MoTiCN (R3m) (at 7.5 GPa) was studied in OFR2, where its near-Fermi-level density of states (DOS, window half-width ≈ 0.2 eV) equals 0.382 states/eV per atom and its Fermi velocity averaged over the Fermi surface equals 5.387 10⁵ m/s. Cu3Ir4Sn2 (No. 164) was studied in MACE-MPA-0 (machine-learned potential), where its mean atomic volume equals 14.9 Å³ per atom. Within SOGGA, Cd9Li (No. 123) is found to have a near-Fermi-level density of states (DOS, window half-width ≈ 0.2 eV) of 0.322 states/eV per atom. Within DFT-PBEsol, PtAuGa (No. 194) is found to have a lowest optical-branch frequency at the BZ center (negative for an imaginary mode) of 25.77 cm⁻¹.